First-principles data

We ran DFT (r2SCAN) on tetragonal CsNaSb (I4/mmm) and found that its cell parameter a is 5.526 angstrom and its lattice parameter c is 16.58 angstrom.
When the (11-20) hexagonal ScPdGa surface (P-6m2) (thickness t = 10.9 Å) is calculated with r²SCAN+SOC, the density of states within about 0.2 eV of the Fermi energy is 0.669 states/eV per atom.
When gold on the cadmium site (AuCd) (site 2 of 3) in trigonal ordered Mg0.125Cd0.875O (P3m1) (on 1 of 21 sublattice sites) is calculated with SOGGA (remark: doubtful: it includes the strain energy of another functional's geometry), the substitution energy is 3.1 eV.
We ran r²SCAN+rVV10 on monoclinic ZnVF5 (C2/c) and found that its maximum site-projected spin moment is 1.629 μ_B.
We ran DFT (r2SCAN) on a neutral antimony antisite on the indium site (SbIn) (site 1 of 2) in tetragonal Pd12In3Sb (P4/mmm) (32-atom simulation cell) and found that its density of states within about 0.4 eV of the Fermi energy is 0.521 states/eV per atom.
We ran PET-OMat-S (machine-learned potential) on tetragonal Rh2NiInC (P4/mmm) and found that its B0 is 199 GPa.
When the (110) surface of BaVS3 (Cmc21) (11.5 Å film) is calculated with DFT (r2SCAN) (remark: doubtful: this method may have relaxed the cell to another structure than the given one), the electron affinity χ is 3.3 eV.
We ran DFT-PBEsol on Nb substituting for Co in CsCl-type CoSi (Pm-3m) (25% Nb) and found that its cell parameter a is 2.871 angstrom, its average distance from the dopant site to its 8 nearest neighbors is 2.487 angstrom and its atomic volume change ΔΩ/Ω0 is 12.56 %.
When the (100) tetragonal BaLaS2F surface (P4/nmm) (thickness t = 4.2 Å) is calculated with DFT-PBEsol, the γ_surf is 0.6 J/m^2.
We ran optB88-vdW on lanthanum on the yttrium site (LaY) (next to 3 P and 3 Te) in rhombohedral Y8P3Te4Se (R-3m) (on 1 of 16 sublattice sites) (remark: doubtful: it includes the strain energy of another functional's geometry) and found that its substitution energy is 0.0 eV.
When triclinic Sn2HgBi2 (P-1) is calculated with DFT-PBEsol, the cell parameter a is 4.621 angstrom, the lattice parameter b is 5.318 angstrom, the lattice parameter c is 6.585 angstrom, the theoretical density is 10.06 g/cc, the average nearest-neighbor distance ⟨dNN⟩ is 3.068 angstrom and the shortest interatomic contact is 3.065 angstrom.
When PbMn2Cl6 (P-31m) is calculated with DFT (r2SCAN) (remark: doubtful), the electron effective mass is 1.21 m0.
When a neutral oxygen-site vacancy (VO) in tetragonal GdSnO (P4/nmm) (24-atom supercell, referenced to the pure elements) is calculated with hybrid DFT (HSE06) (remark: doubtful: it includes the strain energy of another functional's geometry), the E_f is 5.6 eV.
When neutral interstitial lithium (Li_i) in orthorhombic Zr2TiGeO8 (Imm2) (36-atom simulation cell) is calculated with rev-vdW-DF2, the calculated largest energy gap near the Fermi level is 2.234 eV and the calculated energy of the lowest unoccupied state relative to the highest occupied state is 0.000 eV.
When a neutral titanium-site vacancy (VTi) (site 2 of 3) in orthorhombic Ti5In6 (Immm) (in the titanium-rich limit, using a cell of 33 atoms) is calculated with DFT (r2SCAN), the E_f is -0.6 eV.
We ran r²SCAN+SOC on a neutral Ti vacancy in TiNb2Sn (P42/mmc) (32-atom cell) (remark: doubtful: the average over energy may be far from the value at the Fermi level itself, and can even change the other way) and found that its density of states within about 0.4 eV of the Fermi energy is 1.095 states/eV per atom.